Simulation summary

Task: estimate the LAK on r2SCAN geometries result for an O atom (bonded to 1 In, 1 Ga and 2 Zn at 1.86 to 2.33 Å) in low-density amorphous structure of InGaZnO4 at 5.53 grams per cubic centimetre (defect-free, quenched sample 2) (remark: such values missed their lab check; a learned potential made the glass).
Answer: ¹⁷O quadrupolar coupling constant C_Q -3.28 MHz

Task: estimate the r²SCAN result for an O atom (bonded to 3 In at 2.02 to 2.13 Å) in amorphous In-Zn oxide (In:Zn = 5:1) (defect-free, quenched sample 2) (remark: such values missed their lab check; a learned potential made the glass).
Answer: ¹⁷O quadrupolar coupling constant C_Q 4.36 MHz and quadrupolar asymmetry 0.46